Simulation summary

Q: What does r²SCAN+SOC give for the (10-10) surface of Ca3PdAl3Ge2 [P-62m] (12.0 Å film) (remark: doubtful: it includes the strain energy of another functional's geometry)?
A: The E_surf is 1.1 J m-2.

Task: estimate the hybrid DFT (HSE06) result for the (001) surface plane of Pb₂PdCl₆ [No. 14] (film 16.1 angstroms in thickness).
Answer: E_surf 0.1 J m-2

Task: estimate the DFT (LDA) result for the (112̄0) surface plane of ordered In₀.₇₅Ga₀.₂₅P₀.₂₅As₀.₇₅ [No. 156] (film 10.5 angstroms in thickness) (remark: doubtful: it includes the strain energy of another functional's geometry).
Answer: E_surf 0.6 J m-2

Task: estimate the DFT-PBEsol result for the (010) surface plane of Ti₃Mo₅ [No. 12] (film 6.7 angstroms in thickness).
Answer: E_surf 2.7 J m-2

Task: estimate the hybrid DFT (HSE06) result for the (110) surface of CaMgAgGa [F-43m] (4.9 Å film) (remark: doubtful: it includes the strain energy of another functional's geometry).
Answer: E_surf 0.6 J m-2

Task: estimate the SOGGA result for the (100) surface plane of LaRh₂Si₂N [No. 139] (film 8.0 angstroms in thickness) (remark: doubtful: it includes the strain energy of another functional's geometry).
Answer: E_surf 2.0 J m-2

Task: estimate the PBEsol+SOC result for the (001) surface plane of B1 americium monophosphide (film 16.8 angstroms in thickness).
Answer: E_surf 1.0 J m-2

Task: estimate the hybrid DFT (HSE06) result for the (010) surface plane of Ti₆C₅O [No. 12] (film 4.5 angstroms in thickness) (remark: doubtful: it includes the strain energy of another functional's geometry).
Answer: E_surf 4.5 J m-2

Q: What does DFT (r2SCAN) give for the (101) surface plane of BaRhB [No. 129] (film 10.8 angstroms in thickness)?
A: The E_surf is 0.9 J m-2.

Q: What does DFT (LDA) give for the (110) surface plane of ScTiIrNi [No. 216] (film 4.4 angstroms in thickness) (remark: doubtful: it includes the strain energy of another functional's geometry)?
A: The E_surf is 1.9 J m-2.

Task: estimate the EAM (force field) result for the (010) surface plane of PtNi₂Cu₃ [No. 8] (film 6.5 angstroms in thickness).
Answer: E_surf 2.2 J m-2

Task: estimate the DFT (r2SCAN) result for the (100) surface plane of YNiGe₂ [No. 63] (film 4.0 angstroms in thickness).
Answer: E_surf 1.3 J m-2

Task: estimate the PET-OMat-S (machine-learned potential) result for the (101) surface plane of Mn₃B₂ [No. 127] (film 6.4 angstroms in thickness).
Answer: E_surf 3.1 J m-2

Task: estimate the DFT (r2SCAN) result for the (101) surface plane of HfPd₅In₄ [No. 123] (film 9.7 angstroms in thickness).
Answer: E_surf 1.4 J m-2

Q: What does DFT-PBEsol give for the (010) surface plane of BaCu₂Sb₂Se₆ [No. 2] (film 13.6 angstroms in thickness)?
A: The E_surf is 0.1 J m-2.

Q: What does hybrid DFT (HSE06) give for the (110) surface plane of W₂MoGe₂Si₄ [No. 107] (film 9.1 angstroms in thickness) (remark: doubtful: it includes the strain energy of another functional's geometry)?
A: The E_surf is 2.4 J m-2.

Task: estimate the AM05 result for the (112̄0) surface plane of ZrMo₂SiC₄ [No. 156] (film 6.8 angstroms in thickness) (remark: doubtful: it includes the strain energy of another functional's geometry).
Answer: E_surf 2.2 J m-2

Q: What does DFT (LDA) give for the (100) surface plane of Hf₂IrCo₂ [No. 127] (film 9.9 angstroms in thickness) (remark: doubtful: it includes the strain energy of another functional's geometry)?
A: The E_surf is 3.0 J m-2.

Task: estimate the DFT (r2SCAN) result for the (001) surface plane of Ir₂RhAl₈ [No. 71] (film 11.4 angstroms in thickness).
Answer: E_surf 1.8 J m-2

Q: What does PET-OMat-S (machine-learned potential) give for the (100) surface plane of Nb₃MoCN₂ [No. 71] (film 10.9 angstroms in thickness)?
A: The E_surf is 1.2 J m-2.

Task: estimate the hybrid DFT (HSE06) result for the (100) surface plane of germanium(IV) oxide (GeO₂) [No. 62] (film 4.8 angstroms in thickness).
Answer: E_surf 1.0 J m-2

Task: estimate the HISS result for the (100) surface plane of Ag₂Cu₃ [No. 123] (film 6.9 angstroms in thickness) (remark: doubtful: it includes the strain energy of another functional's geometry).
Answer: E_surf 1.1 J m-2

Task: estimate the vdW-DF3-opt2 result for the (110) surface plane of V₂MoPd [No. 123] (film 6.5 angstroms in thickness) (remark: doubtful: it includes the strain energy of another functional's geometry).
Answer: E_surf 2.5 J m-2

Task: estimate the DFT (r2SCAN) result for the (100) surface of TaNb2Ru5 [Pbam] (8.1 Å film).
Answer: E_surf 3.0 J m-2